Simulation summary

rhombohedral K4Np3PuSe8 [No. 166] / r²SCAN+rVV10 / Np–Se nearest-neighbor distance: 2.95 Å / Pu–Se nearest-neighbor distance: 2.95 Å / K–Se nearest-neighbor distance: 3.29 Å
triclinic ScIn2F6 [No. 2] / DFT (r2SCAN) / Sc–F nearest-neighbor distance: 1.98 Å / In–F nearest-neighbor distance: 2.10 Å
Ba4FeNbO8 [P21/c] / r²SCAN+U / Fe–O nearest-neighbor distance: 1.86 Å / Nb–O nearest-neighbor distance: 1.90 Å / Ba–O nearest-neighbor distance: 2.52 Å
alpha-BP3N6 / DFT (r2SCAN) / B–N nearest-neighbor distance: 1.55 Å / P–N nearest-neighbor distance: 1.55 Å
GdHPo [P-6m2] / DFT (r2SCAN) / Gd–H nearest-neighbor distance: 2.37 Å / Gd–Po nearest-neighbor distance: 3.23 Å
orthorhombic HfCu2Zn10 [No. 69] / DFT (r2SCAN) / Cu–Zn nearest-neighbor distance: 2.47 Å / smallest zinc–zinc separation d_min: 2.49 Å / Hf–Zn nearest-neighbor distance: 2.98 Å
tetragonal MoCo8 [No. 139] / DFT (r2SCAN) / smallest cobalt–cobalt separation d_min: 2.44 Å / Mo–Co nearest-neighbor distance: 2.55 Å
tetragonal La2Pd4ZnP3 [No. 115] / DFT (r2SCAN) / Pd–P nearest-neighbor distance: 2.40 Å / Pd–Zn nearest-neighbor distance: 2.47 Å / La–P nearest-neighbor distance: 3.20 Å
cubic YScInAl [No. 216] / DFT (r2SCAN) / Sc–In nearest-neighbor distance: 3.10 Å / Y–Al nearest-neighbor distance: 3.10 Å / Y–In nearest-neighbor distance: 3.10 Å
triclinic C26H18Br2N2Ni [No. 2] / r²SCAN+rVV10 / H–C nearest-neighbor distance: 1.08 Å / N–C nearest-neighbor distance: 1.16 Å / smallest carbon–carbon separation d_min: 1.38 Å / Ni–C nearest-neighbor distance: 1.81 Å / Ni–Br nearest-neighbor distance: 2.31 Å
tetragonal CrNi5As [No. 123] / DFT (r2SCAN) / Ni–As nearest-neighbor distance: 2.33 Å / Cr–Ni nearest-neighbor distance: 2.51 Å / smallest nickel–nickel separation d_min: 2.51 Å
monoclinic Ba6Rh2AsI3 [No. 12] / r²SCAN+rVV10 / Ba–Rh nearest-neighbor distance: 3.09 Å / Ba–As nearest-neighbor distance: 3.21 Å / Ba–I nearest-neighbor distance: 3.60 Å